Computed values

ZnAl4As4S in R3m, on the lattice of ZnGa4As4S; PET-OMat-S (machine-learned potential); lowest optical phonon frequency at Γ (imaginary shown as negative): 51.15 cm-1
In2BiSbS6 in Pmn21, +1.5% biaxial strain in the (100) plane, other dimensions held; DFT-r2SCAN; lowest optical phonon frequency at Γ (imaginary shown as negative): 21.15 cm-1
NbW$_{3}$ in Immm, no. 71, pressurized to 4 GPa; SevenNet-0 (machine-learned potential); lowest optical phonon frequency at Γ (imaginary shown as negative): 80.45 cm-1
Cu$_{3}$Hf$_{2}$Rh in P4mm, no. 99, pressurized to 8 GPa; DFT-r2SCAN; lowest optical phonon frequency at Γ (imaginary shown as negative): 82.15 cm-1
BiCdI$_{6}$Rb in P312, no. 149; DFT-r2SCAN; lowest optical phonon frequency at Γ (imaginary shown as negative): 21.32 cm-1; average high-frequency dielectric constant: 4.047; zero-frequency electronic refractive index (directional average): 2.012; extraordinary minus ordinary refractive index: -0.261
KNbO$_{3}$ (potassium niobium oxide) in P4mm, no. 99, -1% [001] uniaxial strain; DFT-PBEsol; lowest optical phonon frequency at Γ (imaginary shown as negative): -139.2 cm-1; average high-frequency dielectric constant: 5.894; zero-frequency electronic refractive index (directional average): 2.428; extraordinary minus ordinary refractive index: -0.186 [observed: unstrained KNbO3 (Amm2): electronic permittivity 4.69, refractive index 2.2912 (single crystal, at 600 nm); unstrained KNbO3 (orthorhombic, Amm2): size of the birefringence 0.1789 (single crystal, at 532 nm)]
AsAuSi in R3m, no. 160; DFT-PBEsol; lowest optical phonon frequency at Γ (imaginary shown as negative): 76.76 cm-1
Hg$_{3}$I$_{3}$Sb in Pm, no. 6; PBEsol+D3(BJ); lowest optical phonon frequency at Γ (imaginary shown as negative): 16.67 cm-1
LiSbSr in P-6m2, no. 187; HISS+SOC; lowest optical phonon frequency at Γ (imaginary shown as negative): 89.74 cm-1
RbScTe$_{2}$ in P6$_{3}$/mmc, no. 194; DFT (LDA); lowest optical phonon frequency at Γ (imaginary shown as negative): 34.96 cm-1
Na2MgGeSe4 in I-4, at 1 GPa; DFT-r2SCAN; lowest optical phonon frequency at Γ (imaginary shown as negative): 55.41 cm-1
CoZr$_{2}$ in I4/mmm, no. 139; DFT (LDA); lowest optical phonon frequency at Γ (imaginary shown as negative): 137.6 cm-1